First-principles data

r2SCAN+rVV10 predicts that an N atom (bonded to 2 C and Si) of intact adsorbed SiH2(NEt2)2 on dehydrated amorphous SiO₂ with strained, exposed Si sites and 1.4 free OH/nm² (coverage 0.69 × 10¹⁴ cm⁻²) (remark: one small patch, and a learned potential made the glass; the surface is metastable, as it has a lower form; at best metastable, as a reacted form is lower) has an internuclear distance of the nitrogen-carbon bond of 1.47 Å, an internuclear distance of the nitrogen-silicon bond of 1.70 Å and a perpendicular height above the outermost heavy atom of the adsorbate-free substrate of 1.4 Å.
r2SCAN+rVV10 gives an N atom (bonded to 2 C and Hf, and to Mg of the surface; one of 3 alike) of intact adsorbed Hf(NEtMe)4 on clean MgO(100) (coverage 0.71 × 10¹⁴ cm⁻²) an internuclear distance of the nitrogen-carbon bond of 1.46 Å, an internuclear distance of the nitrogen-hafnium bond of 2.14 Å, an adsorbate–surface N–Mg bond length of 2.46 Å and a perpendicular height above the outermost heavy atom of the adsorbate-free substrate of 2.6 Å.
r2SCAN+rVV10 predicts that an N atom (in C4H12NSi; bonded to 2 C and Si, and to Al of the surface) of the adsorbed product of the step O-H* + SiH2(NEt2)2 → O-SiH2(NEt2)* + HNEt2 on chlorinated α-Al2O3(0001), with 5.1 terminal Cl and 5.1 bridging OH per nm² (coverage 0.73 per nm²) (remark: the product may have lower forms) has an internuclear distance of the nitrogen-carbon bond of 1.51 Å, an internuclear distance of the nitrogen-silicon bond of 1.85 Å, an adsorbate–surface N–Al bond length of 1.99 Å and a perpendicular height above the outermost heavy atom of the adsorbate-free substrate of -0.4 Å.
r2SCAN+rVV10 gives an N atom (bonded to 2 C and Ge, and to Cu of the surface) of intact adsorbed Ge(NMe2)4 on bare Cu(111) (coverage 1.14 per nm²) an internuclear distance of the nitrogen-carbon bond of 1.48 Å, an internuclear distance of the nitrogen-germanium bond of 1.90 Å, an adsorbate–surface N–Cu bond length of 2.29 Å and a perpendicular height above the outermost heavy atom of the adsorbate-free substrate of 2.5 Å.
r2SCAN+rVV10 predicts that an N atom (bonded to 2 C and Si, and to La of the surface; one of 2 alike) of intact adsorbed SiMe2(NMe2)2 on bare hexagonal La₂O₃(0001) surface (coverage 0.83 × 10¹⁴ cm⁻²) has an internuclear distance of the nitrogen-carbon bond of 1.46 Å, an internuclear distance of the nitrogen-silicon bond of 1.98 Å, an adsorbate–surface N–La bond length of 2.62 Å and a perpendicular height above the outermost heavy atom of the adsorbate-free substrate of 2.0 Å.
r2SCAN+rVV10 predicts that an N atom (bonded to 2 C and Si, and to Al of the surface) of intact adsorbed SiH3(NMe2) on bare Al(111) (coverage 0.91 per nm²) has an internuclear distance of the nitrogen-carbon bond of 1.49 Å, an internuclear distance of the nitrogen-silicon bond of 1.80 Å, an adsorbate–surface N–Al bond length of 2.21 Å and a perpendicular height above the outermost heavy atom of the adsorbate-free substrate of 2.7 Å.
r2SCAN+rVV10 gives an N atom (in C10H31N5Ta; bonded to 2 C and Ta; one of 4 alike) of reacted Ta(NMe2)5 (turned into C10H31N5Ta (with H from the slab, on O)) on hydroxylated anatase TiO₂(001) surface (4.7 terminal OH/nm²) (coverage 0.78 × 10¹⁴ cm⁻²) (remark: the real surface's full reconstruction is left out; other products may be lower) an internuclear distance of the nitrogen-carbon bond of 1.45 Å, an internuclear distance of the nitrogen-tantalum bond of 2.02 Å and a perpendicular height above the outermost heavy atom of the adsorbate-free substrate of 4.5 Å.
r2SCAN+rVV10 predicts that an N atom (bonded to 2 C and Si) of intact adsorbed SiH3(NiPr2) on fluorinated (1̄11) surface of monoclinic HfO₂ with 18.3 F atoms per nm² (coverage 0.76 × 10¹⁴ cm⁻²) (remark: the surface is metastable, as it has a lower form; a bond of the surface opens) has an internuclear distance of the nitrogen-carbon bond of 1.48 Å, an internuclear distance of the nitrogen-silicon bond of 1.68 Å and a perpendicular height above the outermost heavy atom of the adsorbate-free substrate of 2.4 Å.